At the HSE06 on r²SCAN geometries level, an O atom (bonded to 3 In and 1 Zn; 2.95 Å from the defect) at interstitial H (charge +1; as a hydroxyl; nearest metals In at 2.6 Å, Zn at 2.6 Å, In at 2.7 Å, In at 2.7 Å and In at 3.0 Å) in amorphous In-Zn-O with In:Zn = 2:1 (remark: such values missed their lab check; a learned potential made the glass; includes a lasting rearrangement of the glass) shows a C_Q(¹⁷O) of 2.01 MHz.

According to r²SCAN, an O atom (bonded to 1 In, 1 Ga and 1 Zn; 2.70 Å from the defect) at an O vacancy holding one H (charge +1; as H on metal; the missing O was bonded to 1 In, 2 Ga and 1 Zn; nearest metals Ga at 1.8 Å, In at 2.0 Å, Ga at 2.6 Å, Zn at 3.1 Å and Ga at 3.2 Å) in amorphous In-Ga-Zn oxide (In:Ga:Zn = 3:2:1) (remark: such values missed their lab check; a learned potential made the glass) has a C_Q(¹⁷O) of 5.68 MHz and a η<sub>Q</sub> of 0.64.